Simulation summary

At the DFT (r2SCAN) level, PtAl4Si [R-3m] shows a resistivity times mean free path, ρλ (along c) of 25.49 10⁻¹⁶ Ω m².

At the SevenNet-l3i5 (machine-learned potential) level, CsK3Au2BiSb [Pm] (remark: doubtful: it relaxed to a cell whose proportions differ from the given one's by over 8%) shows a transverse speed of sound in a polycrystal of 0.837 km/s and an elastic Debye temperature of 83.11 K.